DFT results

DFT-HSE06 predicts that substitutional C on the N site (C_N) in α-silicon nitride (at the 2a Wyckoff position with 3 Si nearest neighbours, average distance 1.73 Å) (remark: not checked against measurements) has a zero phonon line (electron capture at charge 0) of 3.59 eV, a relaxation energy (electron capture at charge 0) of 0.94 eV, a mean phonon energy (electron capture at charge 0) of 93 meV, a lower bound on the Huang Rhys factor (electron capture at charge 0) of 10.1, a classical barrier to nonradiative capture (electron capture at charge 0) of 1.86 eV and an emission peak if radiative (electron capture at charge 0) of 2.65 eV.
DD-RSH-CAM predicts that substitutional Gd on the Si site (Gd_Si) in 4H-silicon carbide (at the 2a Wyckoff position with 4 C nearest neighbours, average distance 1.88 Å) (remark: this method missed its lab check on levels) has a zero phonon line (electron capture at charge 0) of 2.35 eV, a relaxation energy (electron capture at charge 0) of 0.50 eV, a mean phonon energy (electron capture at charge 0) of 74 meV, a lower bound on the Huang Rhys factor (electron capture at charge 0) of 6.7, a classical barrier to nonradiative capture (electron capture at charge 0) of 1.74 eV and an emission peak if radiative (electron capture at charge 0) of 1.86 eV.
r²SCAN with HSE06 band edges gives substitutional Ge on the Y site (Ge_Y) in orthorhombic yttrium trifluoride [Pnma, orthorhombic] (remark: this method missed its lab check on levels) a zero phonon line (electron capture at charge +1) of 5.42 eV, a relaxation energy (electron capture at charge +1) of 3.46 eV, a mean phonon energy (electron capture at charge +1) of 51 meV, a lower bound on the Huang Rhys factor (electron capture at charge +1) of 68.4, a classical barrier to nonradiative capture (electron capture at charge +1) of 0.28 eV and an emission width at 300 K (electron capture at charge +1) of 1.14 eV.
DD-RSH-CAM predicts that Ca on Ta's site in B-Ta2O5 [C2/c] has a zero phonon line (electron capture at charge -2) of 3.21 eV, a relaxation energy (electron capture at charge -2) of 1.96 eV, a mean phonon energy (electron capture at charge -2) of 56 meV, a lower bound on the Huang Rhys factor (electron capture at charge -2) of 34.9, a classical barrier to nonradiative capture (electron capture at charge -2) of 0.20 eV and an emission peak if radiative (electron capture at charge -2) of 1.25 eV.
DD-RSH-CAM predicts that a Ru interstitial defect (Ru_i) in hafnon (hafnium orthosilicate) (remark: a lower state may be missing; this method missed its lab check on levels) has a zero phonon line (hole capture at charge +1) of 5.10 eV, a relaxation energy (hole capture at charge +1) of 1.89 eV, a mean phonon energy (hole capture at charge +1) of 62 meV, a lower bound on the Huang Rhys factor (hole capture at charge +1) of 30.4, a classical barrier to nonradiative capture (hole capture at charge +1) of 1.37 eV and an emission peak if radiative (hole capture at charge +1) of 3.21 eV.
DD-RSH-CAM predicts that As on Se's site in zinc-blende ZnSe [F-43m] (remark: a lower state may be missing; this method missed its lab check on levels) has a zero phonon line (electron capture at charge 0) of 2.15 eV, a relaxation energy (electron capture at charge 0) of 0.45 eV, a mean phonon energy (electron capture at charge 0) of 25 meV, a lower bound on the Huang Rhys factor (electron capture at charge 0) of 18.2, a classical barrier to nonradiative capture (electron capture at charge 0) of 1.61 eV and an emission peak if radiative (electron capture at charge 0) of 1.70 eV.
DFT-HSE06 gives a Cu interstitial defect (Cu_i) in monoclinic zirconium oxide (remark: a lower state may be missing; this method missed its lab check on levels) a zero phonon line (electron capture at charge +2) of 2.76 eV, a relaxation energy (electron capture at charge +2) of 1.45 eV, a mean phonon energy (electron capture at charge +2) of 61 meV, a classical barrier to nonradiative capture (electron capture at charge +2) of 0.30 eV, an emission peak if radiative (electron capture at charge +2) of 1.31 eV and an emission width at 300 K (electron capture at charge +2) of 0.77 eV.
DD-RSH-CAM predicts that Mg on Zr's site in HfZrO4 [Cmmm] has a zero phonon line (electron capture at charge -1) of 4.72 eV, a relaxation energy (electron capture at charge -1) of 1.76 eV, a mean phonon energy (electron capture at charge -1) of 49 meV, a lower bound on the Huang Rhys factor (electron capture at charge -1) of 35.8, a classical barrier to nonradiative capture (electron capture at charge -1) of 1.23 eV and an emission peak if radiative (electron capture at charge -1) of 2.95 eV.
r²SCAN with HSE06 band edges predicts that Co on Si's site in Si2ON2 [Cmc21] (remark: this method missed its lab check on levels) has a zero phonon line (hole capture at charge -2) of 3.91 eV, a relaxation energy (hole capture at charge -2) of 0.67 eV, a mean phonon energy (hole capture at charge -2) of 107 meV, a lower bound on the Huang Rhys factor (hole capture at charge -2) of 6.2, a classical barrier to nonradiative capture (hole capture at charge -2) of 3.96 eV and an emission width at 300 K (hole capture at charge -2) of 0.64 eV.
r²SCAN with HSE06 band edges predicts that a Mo interstitial defect (Mo_i) in rutile (titania) (remark: a lower state may be missing; the guest may have taken a host atom's site; an unsure finite-size correction) has a zero phonon line (hole capture at charge +5) of 2.37 eV, a relaxation energy (hole capture at charge +5) of 0.80 eV, a mean phonon energy (hole capture at charge +5) of 69 meV, a classical barrier to nonradiative capture (hole capture at charge +5) of 0.76 eV and an emission width at 300 K (hole capture at charge +5) of 0.59 eV.
DD-RSH-CAM gives substitutional B on the Se site (B_Se) in 2H-tungsten diselenide a zero phonon line (electron capture at charge 0) of 1.24 eV, a relaxation energy (electron capture at charge 0) of 0.09 eV, a mean phonon energy (electron capture at charge 0) of 50 meV, a lower bound on the Huang Rhys factor (electron capture at charge 0) of 1.9, a classical barrier to nonradiative capture (electron capture at charge 0) of 3.53 eV and an emission peak if radiative (electron capture at charge 0) of 1.14 eV.
r²SCAN with HSE06 band edges gives Nb on La's site in hexagonal La2O3 [P-3m1] a zero phonon line (hole capture at charge +1) of 3.78 eV, a relaxation energy (hole capture at charge +1) of 1.14 eV, a mean phonon energy (hole capture at charge +1) of 58 meV, a lower bound on the Huang Rhys factor (hole capture at charge +1) of 19.6, a classical barrier to nonradiative capture (hole capture at charge +1) of 1.52 eV and an emission width at 300 K (hole capture at charge +1) of 0.68 eV.